Pd₇InSi₂ (I4/mmm), compare: mixture | RPBE | volume in RPBE: 16.35 Å³ per atom | formation energy in RPBE: -0.593 eV per atom
Zr₂Rh₃Pd₃ (Pmmm), compare: mixture | RPBE | volume in RPBE: 16.23 Å³ per atom | formation energy in RPBE: -0.710 eV per atom | largest moment on an atom in RPBE: 0.00 μB